Simulation summary

At the r2SCAN meta-GGA level, Nb2VC3 [P-3m1] shows a density of states within about 0.2 eV of the Fermi level of 0.416 states/eV per atom, a Drude plasma energy (mean over directions) of 5.644 eV, a Drude plasma energy (in the basal plane) of 5.658 eV, a Drude plasma energy (along c) of 5.616 eV, a resistivity times mean free path, ρλ (mean over directions) of 8.736 10⁻¹⁶ Ω m² and a resistivity times mean free path, ρλ (in the basal plane) of 8.671 10⁻¹⁶ Ω m².

According to DFT (PBEsol), SnS3 [P4/mmm] (remark: doubtful) has a density of states within about 0.2 eV of the Fermi level of 0.603 states/eV per atom and a mean Fermi velocity of 7.798 10⁵ m/s.

At the DFT-LDA level, Ba2As [Fm-3m] shows a density of states within about 0.2 eV of the Fermi level of 0.884 states/eV per atom and a mean Fermi velocity of 3.287 10⁵ m/s.

According to DFT-LDA, Cu3Ni [Pmm2] has a density of states within about 0.2 eV of the Fermi level of 0.523 states/eV per atom and a mean Fermi velocity of 4.599 10⁵ m/s.

According to HISS+SOC, ε-tantalum nitride [P-62m] (-0.8% biaxial strain in the (0001) plane) has a density of states within about 0.2 eV of the Fermi level of 0.058 states/eV per atom, an energy relative to the unstrained cell of 3.553 meV/atom and a mean in-plane stress, positive in tension of -6.378 GPa.

According to SG4, Hf2TiInC [P4/mmm] has a density of states within about 0.2 eV of the Fermi level of 0.658 states/eV per atom.

According to DFT-LDA, ScAu4 [I4/m] (+2.4% uniaxial strain along [110], other dimensions held) has a density of states within about 0.2 eV of the Fermi level of 0.295 states/eV per atom.

According to HSE06 hybrid DFT, ε-iron has a density of states within about 0.2 eV of the Fermi level of 0.699 states/eV per atom and a mean Fermi velocity of 6.542 10⁵ m/s.

According to r2SCAN meta-GGA, Be2SnGeBi2As2 [C2] has a density of states within about 0.2 eV of the Fermi level of 0.021 states/eV per atom.

According to rev-vdW-DF2, Ga4NP2Sb [Pmm2] has a density of states within about 0.2 eV of the Fermi level of 0.185 states/eV per atom.

According to optPBE-vdW, HfW2S6 [P-31m] has a density of states within about 0.2 eV of the Fermi level of 0.487 states/eV per atom.

According to r2SCAN meta-GGA, Cu2STe [R3m] has a density of states within about 0.2 eV of the Fermi level of 0.710 states/eV per atom.

At the optB86b-vdW level, MgZnInSn [P3m1] shows a density of states within about 0.2 eV of the Fermi level of 0.414 states/eV per atom and a mean Fermi velocity of 8.803 10⁵ m/s.

According to DFT (PBEsol), Hf2Sn2O [P-3m1] has a density of states within about 0.2 eV of the Fermi level of 0.478 states/eV per atom, an elastic constant C11 of 133.3 GPa, an elastic constant C12 of 68.47 GPa, an elastic constant C13 of 44.59 GPa, an elastic constant C33 of 96.14 GPa and an elastic constant C44 of -4.71 GPa.

At the rev-vdW-DF2 level, VGeSi [I4mm] (on the lattice of WGeSi) shows a density of states within about 0.2 eV of the Fermi level of 0.471 states/eV per atom and a mean Fermi velocity of 4.610 10⁵ m/s.

At the r2SCAN meta-GGA level, Ta3W2Ru [P3m1] shows a density of states within about 0.2 eV of the Fermi level of 0.457 states/eV per atom, a Drude plasma energy (mean over directions) of 5.294 eV, a Drude plasma energy (in the basal plane) of 5.430 eV, a Drude plasma energy (along c) of 5.010 eV, a resistivity times mean free path, ρλ (mean over directions) of 12.05 10⁻¹⁶ Ω m² and a resistivity times mean free path, ρλ (in the basal plane) of 11.67 10⁻¹⁶ Ω m².

At the AM05 level, Sr2Ru4Si2AsP [Amm2] shows a density of states within about 0.2 eV of the Fermi level of 0.470 states/eV per atom.

According to DFT (PBEsol), Mo2IrRh [P4/mmm] (+0.8% biaxial strain in the (001) plane) has a density of states within about 0.2 eV of the Fermi level of 0.523 states/eV per atom, a mean Fermi velocity of 6.865 10⁵ m/s, an energy relative to the unstrained cell of 2.926 meV/atom and a mean in-plane stress, positive in tension of 4.290 GPa.

At the r²SCAN+SOC level, CsAg5Bi2 [P3m1] shows a density of states within about 0.2 eV of the Fermi level of 0.343 states/eV per atom.

At the HSE06 hybrid DFT level, ZrNbAs [I4/mmm] (+1.6% biaxial strain in the (001) plane, other dimensions held) shows a density of states within about 0.2 eV of the Fermi level of 0.454 states/eV per atom, an energy relative to the unstrained cell of 11.14 meV/atom and a mean in-plane stress, positive in tension of 5.735 GPa.

According to DFT-LDA, In3AlNSb3 [Amm2] (+3% shear strain between [010] and [001]) has a density of states within about 0.2 eV of the Fermi level of 0.245 states/eV per atom, an energy relative to the unstrained cell of 1.783 meV/atom and a shear stress of 0.721 GPa.

According to DFT-LDA, La2Cu3Ge [Pmm2] has a density of states within about 0.2 eV of the Fermi level of 0.620 states/eV per atom.

At the optB88-vdW level, BaSrNi2Ru2Ge4 [C222] shows a density of states within about 0.2 eV of the Fermi level of 0.364 states/eV per atom.

According to N12, Ta2SiGe [P2/m] has a density of states within about 0.2 eV of the Fermi level of 0.424 states/eV per atom and a mean Fermi velocity of 7.531 10⁵ m/s.

According to DFT-LDA, Sr3CaGa2 [P4/mmm] has a density of states within about 0.2 eV of the Fermi level of 0.800 states/eV per atom.

At the PBEsol+D3 level, SrMgAl2Ge2 [P-3m1] shows a density of states within about 0.2 eV of the Fermi level of 0.294 states/eV per atom.

According to vdW-DF3-opt1, PdCu2Ag [P4/mmm] (on the lattice of PdCu2In) (remark: doubtful) has a density of states within about 0.2 eV of the Fermi level of 0.306 states/eV per atom.

At the r²SCAN+SOC level, Ga4N3As [P3m1] (+3% uniaxial strain along [1-100]) shows a density of states within about 0.2 eV of the Fermi level of 0.070 states/eV per atom, an energy relative to the unstrained cell of 6.819 meV/atom and a uniaxial stress, positive in tension of 5.546 GPa.

At the vdW-DF3-opt2 level, LiCuC2 [P4/mmm] shows a density of states within about 0.2 eV of the Fermi level of 0.053 states/eV per atom.

According to DFT (PBEsol), TaAu3 [P4/nmm] has a density of states within about 0.2 eV of the Fermi level of 0.687 states/eV per atom.

At the OFR2 level, La3SnO [Pm-3m] shows a density of states within about 0.2 eV of the Fermi level of 0.934 states/eV per atom.

At the DFT (PBEsol) level, BaSc2AgZn [I4mm] shows a density of states within about 0.2 eV of the Fermi level of 1.167 states/eV per atom, a shear modulus (Hill average) of 17.97 GPa, a Young's modulus (Hill average) of 47.73 GPa, an elastic constant C11 of 77.35 GPa, an elastic constant C12 of 31.67 GPa and an elastic constant C13 of 36.26 GPa.